When CaMgFe$_{4}$P$_{4}$ (P4/mmm) is calculated with r2SCAN+rVV10, the density is 5.12 g/cm³, the cohesive energy is 4.40 eV/atom and the states at Fermi level is 0.358 per eV per atom. We ran r²SCAN on EuCuSb (P6$_{3}$/mmc) and found that its density is 7.57 g/cm³, its energy above competing phases is -50 meV/atom, its cohesive energy is 3.71 eV/atom and its states at Fermi level is 0.26 per eV per atom. When Ca$_{2}$MnSbO$_{6}$ (P2$_{1}$/c) is calculated with GGA-PBE, the density is 4.90 g/cm³, the cohesive energy is 5.08 eV/atom and the states at Fermi level is 0.16 per eV per atom. We ran r²SCAN on Rb$_{2}$KInF$_{6}$ (C2/c) and found that its density is 3.47 g/cm³, its energy above competing phases is 33 meV/atom and its cohesive energy is 3.96 eV/atom.